DFT results

| crystal | space group | system | functional | remark | formation enthalpy [eV/atom] |
|---|---|---|---|---|---|
| Cu4Sn2BiSb | P-6m2 | superlattice, 2/2 stacking | PET-MAD-S 1.6 (machine-learned potential) | - | 0.04 |
| Sc2HfTl | P4/mmm | - | RPA@r²SCAN | - | -0.15 |
| Nb4Pt | R-3m | - | PET-MAD-S 1.6 (machine-learned potential) | - | -0.21 |
| Zn2GaMg | C2/m | - | optB88-vdW | doubtful: it includes the strain energy of another functional's geometry | -0.03 |
| Ca4Cu3Ag3Ga2 | R-3m | superlattice, 2/2 stacking | DFT-PBEsol | - | -0.27 |
| SrCuGe2 | Cmcm | - | DFT-r2SCAN | - | -0.46 |
| ZnPd3Cu2 | P-3m1 | - | DFT-r2SCAN | - | -0.34 |
| Pt2Mo-type MoNi2 | - | - | mBEEF | - | -0.05 |
| TlInSb4 | P6/mmm | superlattice, 2/2 stacking | PET-MAD-S 1.6 (machine-learned potential) | - | 0.13 |
| HfZrB | P2/c | superlattice, 2/2 stacking | DFT-r2SCAN | - | -0.51 |
| Cu2AuGaSe4 | I-42m | - | DFT-HSE06 | doubtful: it includes the strain energy of another functional's geometry | -0.28 |
| ordered Hf0.5Ti0.5PdNiAl | Pmn21 | superlattice, 2/2 stacking | DFT-PBEsol | - | -0.69 |